{"formula": "amorphous InGaZnO4", "case": "H atom (neighbours Zn at 1.78 Å (which has 4 O), Zn at 1.84 Å (4 O); nearest O at 2.36 and 2.58 Å) with the most spin in its sphere at an O vacancy holding two H (charge +1; as two H on metals; the missing O was bonded to 2 In, 1 Ga and 1 Zn; nearest metals Ga at 2.1 Å, In at 2.2 Å, Zn at 2.3 Å, In at 2.5 Å and Zn at 3.2 Å)", "xc": "r2SCAN", "remark": "a learned potential made the glass; the structure isn't a minimum in HSE06; this form is never the stable one in HSE06", "isotropic hyperfine coupling a_iso(¹H) [MHz]": 739, "¹H A-tensor principal value (smallest by absolute value) [MHz]": 737, "intermediate-magnitude principal value of the ¹H hyperfine tensor [MHz]": 739, "largest-magnitude eigenvalue of the ¹H hyperfine matrix [MHz]": 740}